At the r2SCAN+rVV10 level, rhombohedral GaO(OH) (gallium oxide hydroxide) (space group #160) shows a magnetic moment of 0.0 μB per atom.
According to r²SCAN, trigonal BaAg₃Sb₂ (barium silver antimonide) (space group #164) has a magnetic moment of 0.0 μB per atom.
According to r²SCAN, cubic PdSb (palladium monoantimonide) (space group #221) has a magnetic moment of 0.0 μB per atom.
According to r2SCAN+rVV10, Ag2InS2I (space group Cmc21) has a magnetic moment of 0.0 μB per atom.